Computed values

| Crystal | System | Theory | Remark | Result |
|---|---|---|---|---|
| the transition state for diffusion of N into the Al-terminated Al3Ti(110) surface | 1.4 N atoms/nm², between its most stable site on the surface and that up to 2.15 Å deep | rev-vdW-DF2 | - | largest host-lattice atomic displacement u_max 0.46 Å; host strain energy E_strain 0.71 eV |
| N at a subsurface interstitial site of Mo(100) | N adlayer at 10.1 at./nm² (8 at./cell), most weakly held atom buried at its energetically preferred site 2.15–4.3 Å down, rest of the layer still on the surface | rev-vdW-DF2 | - | maximum host displacement Δr_max due to all N atoms in the cell 0.80 Å; N-induced host strain energy (supercell total for all N atoms) 4.18 eV |
| the transition state for diffusion of O into the Si-terminated tetragonal WSi2(112) surface | the most weakly bound atom of an adsorbed layer of 4.8 O atoms/nm² (4 per cell), with the others left on the surface, between its most stable site on the surface and that up to 2.15 Å deep | rev-vdW-DF2 | the saddle leads to a state with another adatom moved | maximum host displacement Δr_max due to all O atoms in the cell 0.93 Å; O-induced host strain energy (supercell total for all O atoms) 2.53 eV |
| transition state for diffusion of O into the TiN(100) surface | adsorbed O at 5.6 nm⁻² (4/cell), least-bound atom only, rest left on the surface, connecting its best site in the top 2.15 Å with its best site 2.15–4.3 Å into the slab | rev-vdW-DF2 | the saddle leads to a state with a displaced host atom | maximum host displacement Δr_max due to all O atoms in the cell 2.79 Å; O-induced host strain energy (supercell total for all O atoms) 15.27 eV |